First-principles data

formula, space group, case, theory, remark, result, experimental value
InGaSb2, P3m1, -, HSE06, -, theoretical band gap 0.00 eV, "Ga0.5In0.5Sb (alloy, F-43m): band gap = 0.34 eV"
orthorhombic-I zirconium oxide, -, +3% shear strain between [010] and [001], rigid-ion Morse (force field), -, energy relative to the unstrained cell 5.054 meV/atom; shear stress 4.748 GPa, -
LuNbCo4, F-43m, -, WC, doubtful: it includes the strain energy of another functional's geometry, energy of formation -0.20 eV per atom, -
HfZr3Si2Ge2, Pm, -, r2SCAN, -, theoretical band gap 0.00 eV, -
Sc2AlCo3, R-3m, -, LDA, -, density of states within about 0.2 eV of the Fermi level 1.169 states/eV per atom, -
PbPd6Bi, P4/mmm, -, PBEsol, -, energy of formation -0.27 eV per atom, -
TaFeGa5, P4/mmm, -, PBEsol, -, reflectance at 589 nm 52.99 %; refractive index at 589 nm 3.292; extinction coefficient at 589 nm 3.097; refractive index at 193 nm 1.268; extinction coefficient at 193 nm 3.104, -
Ni3ZnAl2, P4/mmm, -, HSE06, doubtful: it includes the strain energy of another functional's geometry, energy of formation -0.58 eV per atom, -
Zr4NiPdP2, Pm, -, PBEsol, -, energy of formation -1.05 eV per atom, -
MnGaSi, Pnma, -, r²SCAN+rVV10, doubtful, hole mass (harmonic mean over directions) 1.173 m_e, -
Co5NiCu4, P3m1, -, HSE06, doubtful, energy of formation 0.01 eV per atom, -
CaSrZr2O6, I-42m, at 4 GPa, optB88-vdW, -, volume 13.3 Å³ per atom, -
SbH4Br, P4/nmm, -, EV93, -, hole mass (harmonic mean over directions) 1.163 m_e, -
orthorhombic copper metagermanate, Pmma, -, HSE06+D3(BJ), -, net moment 0.20 μB per atom, -
MgScAlTe4, I-4, +0.5% uniaxial strain along [110], HSE06, -, theoretical band gap 2.16 eV, -
Pb3SnS4, C2/m, C2/m order with 46% unlike pairs, AM05, doubtful: it includes the strain energy of another functional's geometry, energy relative to the C2/m order with 42% unlike pairs 0.462 meV/atom, -
TaAs, Fm-3m, -, SOGGA11, -, volume 18.7 Å³ per atom, -
NbSn2S3Se3, R3, -, r²SCAN+rVV10, -, volume 24.5 Å³ per atom, -
Cs2Lu2Bi2S, I4/mmm, +0.8% uniaxial strain along [100], BLYP, -, density of states within about 0.2 eV of the Fermi level 0.281 states/eV per atom, -
Y5P4Sb, R-3m, -4.5% biaxial strain in the (10-10) plane, r2SCAN, -, lattice constant a 4.119 Å; lattice constant c 48.44 Å; density 5.039 g/cm³; mean distance to the nearest neighbour 2.781 Å; shortest distance from Y to its first shell of neighbours 2.745 Å; longest distance from Y to its first shell of neighbours 3.017 Å, -
Ti4FeZn, P4/mmm, -, r²SCAN-L, doubtful: it includes the strain energy of another functional's geometry, energy of formation -0.19 eV per atom, -
cuprous aluminum tetrabromide, I-4, on the lattice of CuGaBr4, PET-MAD-S 1.6 (machine-learned potential), -, bulk modulus 11 GPa, -
Cd6TiO8, Fm-3m, at 4 GPa, GLLB-SC, doubtful: the differences between the cells may be largely numerical noise or rounding, mean electron mass 0.26 electron masses, -
YCuAl4Ge2, R-3m, -, r2SCAN, -, volume 18.7 Å³ per atom, -